First-principles data

Task: estimate the HISS result for a (010) slab of Sb<sub>3</sub>Te<sub>2</sub>Se<sub>2</sub> (C2/m, No. 12) (10.7 Å slab).
Answer: density of electronic states g(E) within roughly 0.2 eV on either side of the Fermi level 0.207 states/eV per atom

Task: estimate the r2SCAN+rVV10 result for a (100) slab of CoAu<sub>8</sub> (I4/mmm, No. 139) (17.4 Å slab) (remark: not the ground state; doubtful: the reference from which the result counts may be unsound).
Answer: E<sub>surf</sub> 1.3 J m⁻²

Q: What does PBEsol give for Pb<sub>2</sub>HfZr<sub>5</sub>O<sub>14</sub> (Pm, No. 6)?
A: The m<sub>e</sub>* is 0.95 m0.

Q: What does HSE06 give for CoPt<sub>3</sub>Al<sub>4</sub> (R3, No. 146)?
A: The density of electronic states g(E) within roughly 0.4 eV on either side of the Fermi level is 0.394 states/eV per atom and the mixing energy relative to PtAl and CoAl in the P213 structure is 50.19 meV/atom.

Task: estimate the WC result for Hg on the Zn site (Hg<sub>Zn</sub>) in MnZnGa<sub>2</sub> (P4/mmm, No. 123) (on 1 of 8 sublattice sites) (remark: doubtful: it includes the strain energy of another functional's geometry).
Answer: energy of substitution 0.4 eV

Task: estimate the r2SCAN result for Ru on the Li site (Ru<sub>Li</sub>) in LiLa<sub>2</sub>FeO<sub>6</sub> (R-3, No. 148) (on 1 of 4 sublattice sites) (remark: not the ground state; doubtful).
Answer: lattice parameter a 5.535 Å, length of lattice vector c 13.20 Å, doped-site bond distance d<sub>avg</sub>, averaged over the 6 nearest neighbours 1.937 Å and ΔV/V (per-atom volumes) 4.144 %

Task: estimate the B3LYP result for ZnCd<sub>7</sub>S<sub>2</sub>Se<sub>4</sub>Te<sub>2</sub> (Imm2, No. 44).
Answer: theoretical E<sub>gap</sub> 1.2 eV

Task: estimate the LDA result for the (11-20) surface of MgCd3SeTe3 (P3m1) (9.0 Å film).
Answer: IP 5.7 eV

Task: estimate the PET-OMAD-S (machine-learned potential) result for the (10-10) surface of SrLa2Cu6 (P6/mmm) (19.1 Å film).
Answer: E<sub>surf</sub> 1.0 J m⁻²

Q: What does r2SCAN+SOC give for the (10-10) surface of MgScPt (P-62m) (18.4 Å film)?
A: The work function is 3.4 eV.

Q: What does SCAN+rVV10 give for NbW<sub>3</sub>Mo<sub>2</sub> (P4/mmm, No. 123)?
A: The density of electronic states g(E) within roughly 0.4 eV on either side of the Fermi level is 0.455 states/eV per atom.

Task: estimate the PBEsol result for RbKMoCl<sub>4</sub>Br<sub>2</sub> (C2, No. 5).
Answer: atomic volume 28 Å^3/atom

Q: What does PET-OMat-S (machine-learned potential) give for a neutral Te vacancy (next to 1 Hg, 1 Pb and 2 Zn) in PbHgZn2Te4 (Pmm2) (32-atom cell, from the pure elements)?
A: The formation energy E<sub>f</sub> is 1.0 eV.

Task: estimate the MGGAC result for a (100) slab of Pd<sub>4</sub>AuIn (C2/m, No. 12) (8.4 Å slab).
Answer: work function 4.6 eV

Task: estimate the WC result for a (010) slab of Ag<sub>2</sub>SiTe<sub>3</sub> (Cmc2<sub>1</sub>, No. 36) (7.6 Å slab).
Answer: electron affinity (EA) 4.0 eV

Q: What does PET-OMat-S (machine-learned potential) give for Pd on the Ag site (Pd<sub>Ag</sub>) in AgCuAl<sub>3</sub> (P-3m1, No. 164) (on 1 of 8 sublattice sites)?
A: The energy of substitution is -2.2 eV.